{"compound": "Zr3Fe3CuGe2", "space_group": "P-62m", "method": "r²SCAN", "ε″ (interband, 0.5 eV)": 50, "ε″ (interband, 0.75 eV)": 45, "ε″ (interband, 1 eV)": 32, "ε″ (interband, 1.25 eV)": 28, "ε″ (interband, 1.5 eV)": 27, "ε″ (interband, 2 eV)": 20}
{"compound": "PaSe5", "space_group": "Cmcm", "method": "r²SCAN+rVV10", "ε″ (interband, 0.5 eV)": 1.7, "ε″ (interband, 0.75 eV)": 4.8, "ε″ (interband, 1 eV)": 6.0, "ε″ (interband, 1.25 eV)": 7.8, "ε″ (interband, 1.5 eV)": 5.2, "ε″ (interband, 2 eV)": 5.1}
{"compound": "NaCuSe3", "space_group": "C2/c", "method": "r²SCAN", "ε″ (interband, 0.5 eV)": 31, "ε″ (interband, 0.75 eV)": 26, "ε″ (interband, 1 eV)": 17, "ε″ (interband, 1.25 eV)": 14, "ε″ (interband, 1.5 eV)": 10, "ε″ (interband, 2 eV)": 6.5}
{"compound": "Mg5Au6Sn", "space_group": "Cmmm", "method": "r²SCAN", "ε″ (interband, 3 eV)": 5.2, "ε″ (interband, 5 eV)": 3.1}
{"compound": "TaRu3Si2", "space_group": "P4/mmm", "method": "r²SCAN", "ε″ (interband, 0.5 eV)": 16, "ε″ (interband, 0.75 eV)": 15, "ε″ (interband, 1 eV)": 26, "ε″ (interband, 1.25 eV)": 13, "ε″ (interband, 1.5 eV)": 9.0, "ε″ (interband, 2 eV)": 14}
{"compound": "Ag3Sn", "space_group": "I4/mmm", "method": "r²SCAN", "ε″ (interband, 0.5 eV)": 59, "ε″ (interband, 0.75 eV)": 43, "ε″ (interband, 1 eV)": 26, "ε″ (interband, 1.25 eV)": 18, "ε″ (interband, 1.5 eV)": 15, "ε″ (interband, 2 eV)": 15}
{"compound": "Ca3Pd2Au", "space_group": "P4/mmm", "method": "r²SCAN", "ε″ (interband, 0.5 eV)": 16, "ε″ (interband, 0.75 eV)": 39, "ε″ (interband, 1 eV)": 52, "ε″ (interband, 1.25 eV)": 36, "ε″ (interband, 1.5 eV)": 15, "ε″ (interband, 2 eV)": 6.2}
{"compound": "cubic Laves phase ErAl2", "method": "r²SCAN", "ε″ (interband, 3 eV)": 16, "ε″ (interband, 5 eV)": 7.0}
{"compound": "SrAu2Zn3", "space_group": "C2/m", "method": "r²SCAN", "ε″ (interband, 3 eV)": 5.5, "ε″ (interband, 5 eV)": 4.2}
{"compound": "YNiIn5", "space_group": "P4/mmm", "method": "r²SCAN", "ε″ (interband, 0.5 eV)": 41, "ε″ (interband, 0.75 eV)": 36, "ε″ (interband, 1 eV)": 33, "ε″ (interband, 1.25 eV)": 30, "ε″ (interband, 1.5 eV)": 30, "ε″ (interband, 2 eV)": 29}
{"compound": "HfPdPt2", "space_group": "P4/mmm", "method": "r²SCAN", "ε″ (interband, 3 eV)": 30, "ε″ (interband, 5 eV)": 9.8}
{"compound": "Ta4ZnB", "space_group": "P4/mcc", "method": "r²SCAN", "ε″ (interband, 0.5 eV)": 48, "ε″ (interband, 0.75 eV)": 37, "ε″ (interband, 1 eV)": 35, "ε″ (interband, 1.25 eV)": 35, "ε″ (interband, 1.5 eV)": 30, "ε″ (interband, 2 eV)": 24}
{"compound": "Sc4SbPSe2", "space_group": "P2/m", "method": "r²SCAN", "ε″ (interband, 3 eV)": 7.9, "ε″ (interband, 5 eV)": 8.7}
{"compound": "Zr3Mn2Al", "space_group": "P4/mmm", "method": "r²SCAN", "ε″ (interband, 0.5 eV)": 62, "ε″ (interband, 0.75 eV)": 47, "ε″ (interband, 1 eV)": 41, "ε″ (interband, 1.25 eV)": 35, "ε″ (interband, 1.5 eV)": 41, "ε″ (interband, 2 eV)": 24}
{"compound": "Ir3Ge7", "space_group": "Im-3m", "method": "r²SCAN", "ε″ (interband, 0.5 eV)": 1.6, "ε″ (interband, 0.75 eV)": 13, "ε″ (interband, 1 eV)": 12, "ε″ (interband, 1.25 eV)": 15, "ε″ (interband, 1.5 eV)": 20, "ε″ (interband, 2 eV)": 18}
{"compound": "Zr3Sn4Sb2", "space_group": "C2", "method": "r²SCAN", "ε″ (interband, 0.5 eV)": 61, "ε″ (interband, 0.75 eV)": 46, "ε″ (interband, 1 eV)": 39, "ε″ (interband, 1.25 eV)": 36, "ε″ (interband, 1.5 eV)": 32, "ε″ (interband, 2 eV)": 31}
{"compound": "Mg4Zn2In", "space_group": "R-3m", "method": "r²SCAN", "ε″ (interband, 0.5 eV)": 105, "ε″ (interband, 0.75 eV)": 71, "ε″ (interband, 1 eV)": 47, "ε″ (interband, 1.25 eV)": 44, "ε″ (interband, 1.5 eV)": 43, "ε″ (interband, 2 eV)": 22}
{"compound": "Zr8CuAl2", "space_group": "P4/mmm", "method": "r²SCAN", "ε″ (interband, 0.5 eV)": 86, "ε″ (interband, 0.75 eV)": 62, "ε″ (interband, 1 eV)": 48, "ε″ (interband, 1.25 eV)": 41, "ε″ (interband, 1.5 eV)": 31, "ε″ (interband, 2 eV)": 23}
{"compound": "Zr3InCN", "space_group": "P-3m1", "method": "r²SCAN", "ε″ (interband, 3 eV)": 12, "ε″ (interband, 5 eV)": 9.4}
{"compound": "La2Rh2Cu", "space_group": "C2/c", "method": "r²SCAN", "ε″ (interband, 0.5 eV)": 48, "ε″ (interband, 0.75 eV)": 35, "ε″ (interband, 1 eV)": 31, "ε″ (interband, 1.25 eV)": 30, "ε″ (interband, 1.5 eV)": 27, "ε″ (interband, 2 eV)": 21}
{"compound": "ordered SrIn0.5Al0.5", "space_group": "Amm2", "method": "r²SCAN", "ε″ (interband, 3 eV)": 6.2, "ε″ (interband, 5 eV)": 4.6}
{"compound": "Sc6CoP2", "space_group": "P-62m", "method": "r²SCAN", "ε″ (interband, 0.5 eV)": 42, "ε″ (interband, 0.75 eV)": 33, "ε″ (interband, 1 eV)": 23, "ε″ (interband, 1.25 eV)": 23, "ε″ (interband, 1.5 eV)": 21, "ε″ (interband, 2 eV)": 16}
{"compound": "Y2GaSi3", "space_group": "Imm2", "method": "r²SCAN", "ε″ (interband, 3 eV)": 13, "ε″ (interband, 5 eV)": 9.1}
{"compound": "ordered Rb0.5Na0.5In2", "space_group": "P6/mmm", "method": "r²SCAN", "ε″ (interband, 0.5 eV)": 7.2, "ε″ (interband, 0.75 eV)": 13, "ε″ (interband, 1 eV)": 15, "ε″ (interband, 1.25 eV)": 16, "ε″ (interband, 1.5 eV)": 14, "ε″ (interband, 2 eV)": 34}
{"compound": "Zr3Ni2RuGa3", "space_group": "P-62m", "method": "r²SCAN", "ε″ (interband, 0.5 eV)": 43, "ε″ (interband, 0.75 eV)": 38, "ε″ (interband, 1 eV)": 24, "ε″ (interband, 1.25 eV)": 14, "ε″ (interband, 1.5 eV)": 21, "ε″ (interband, 2 eV)": 20}
{"compound": "Ni2PtSi", "space_group": "P4/mmm", "method": "r²SCAN", "ε″ (interband, 3 eV)": 12, "ε″ (interband, 5 eV)": 7.5}
{"compound": "TaRh3", "space_group": "R-3m", "method": "r²SCAN", "ε″ (interband, 0.5 eV)": 78, "ε″ (interband, 0.75 eV)": 44, "ε″ (interband, 1 eV)": 36, "ε″ (interband, 1.25 eV)": 30, "ε″ (interband, 1.5 eV)": 28, "ε″ (interband, 2 eV)": 25}
{"compound": "BaPd5In2", "space_group": "Immm", "method": "r²SCAN", "ε″ (interband, 3 eV)": 9.5, "ε″ (interband, 5 eV)": 4.1}
{"compound": "BaAg12", "space_group": "I4/mmm", "method": "r²SCAN", "ε″ (interband, 0.5 eV)": 125, "ε″ (interband, 0.75 eV)": 67, "ε″ (interband, 1 eV)": 53, "ε″ (interband, 1.25 eV)": 26, "ε″ (interband, 1.5 eV)": 16, "ε″ (interband, 2 eV)": 6.9}
{"compound": "ordered BaPt2Sn1.5Ge0.5", "space_group": "P-4m2", "method": "r²SCAN", "ε″ (interband, 3 eV)": 6.0, "ε″ (interband, 5 eV)": 7.3}
{"compound": "HfNiRhGa", "space_group": "F-43m", "method": "r²SCAN", "ε″ (interband, 3 eV)": 16, "ε″ (interband, 5 eV)": 15}
{"compound": "CuNbS3", "space_group": "Cmcm", "method": "r²SCAN", "ε″ (interband, 0.5 eV)": 6.3, "ε″ (interband, 0.75 eV)": 4.6, "ε″ (interband, 1 eV)": 6.3, "ε″ (interband, 1.25 eV)": 7.6, "ε″ (interband, 1.5 eV)": 9.9, "ε″ (interband, 2 eV)": 12}